Calculated properties

When Si₀.₆₂Mg₀.₁₇Ba₀.₁₁Al₀.₁O₁.₂₁₅N₀.₃₀₄ glass is calculated with r2SCAN with HSE06's shift (remark: a learned potential made the glass), the calculated Tauc optical gap is 5.19 eV and the refractive index (633 nm) is 1.666.
We ran DFT-r2SCAN on Ge₄₂As₁₃Se₄₅ glass (remark: a learned potential made the glass) and found that its ε(0) is 18.1.
We ran DFT-r2SCAN on amorphous Si63Mg24B13 oxide (remark: a learned potential made the glass) and found that its ε(0) is 4.73.
We ran r2SCAN with HSE06's shift on Ge₁₇Sb₂₀Te₆Se₅₇ glass (remark: a learned potential made the glass; this method failed a lab check: Tauc gap, between like materials) and found that its calculated Tauc optical gap is 1.43 eV.
We ran r2SCAN+rVV10 on Ge₁₂Si₁₉Sb₂₂Te₄₇ glass (remark: a learned potential made the glass) and found that its density is 5.138 g cm⁻³, its Young's modulus (Y) is 26.9 GPa, its average atomic coordination is 2.89, its average distance between bonded atoms is 2.666 Å and its formation energy per atom is 0.0514 eV per atom.
When amorphous Si19Ge15Se54S12 is calculated with r2SCAN+rVV10 (remark: a learned potential made the glass), the density is 3.381 g cm⁻³, the Young's modulus (Y) is 14.0 GPa, the average atomic coordination is 2.66, the average distance between bonded atoms is 2.302 Å and the formation energy per atom is -0.354 eV per atom.
When amorphous Ta71Ti17Ge12 oxide is calculated with r2SCAN+rVV10 (remark: a learned potential made the glass), the density is 6.468 g cm⁻³, the Young's modulus (Y) is 85.8 GPa, the average number of nearest neighbors per cation is 5.35, the average distance between bonded atoms is 1.924 Å and the formation energy per atom is -2.91 eV per atom.
We ran r2SCAN with HSE06's shift on Ge₁₀Sb₂₈Se₄₂S₂₀ glass (remark: a learned potential made the glass; this method failed a lab check: Tauc gap, between like materials) and found that its calculated Tauc optical gap is 1.75 eV.